{"compound": "Ir (iridium)", "system": "substitutional chromium atom (CrIr)", "method": "r²SCAN", "remark": "the same calculation in PBEsol missed its lab check", "trace of the relaxation volume tensor [Å³]": -1.5, "dE_f/dε for biaxial strain in the (111) plane, tension positive [meV/%]": 53, "dE_f/dε (uniaxial stress ∥ [100], tensile ε > 0) [meV/%]": 16}
{"compound": "tetragonal Ag2SrGe2", "space_group": "#139", "method": "LAK", "remark": "not checked against measurements", "Sharvin conductance per unit area through the (001) plane [×10¹⁵ S/m²]": 0.519, "Sharvin conductance per unit area through the (100) plane [×10¹⁵ S/m²]": 0.423, "Sharvin conductance per unit area through the (110) plane [×10¹⁵ S/m²]": 0.429, "Sharvin conductance per unit area through the (101) plane [×10¹⁵ S/m²]": 0.440, "Sharvin conductance per unit area through the (111) plane [×10¹⁵ S/m²]": 0.433, "average Sharvin conductance per unit area over all plane orientations [×10¹⁵ S/m²]": 0.460}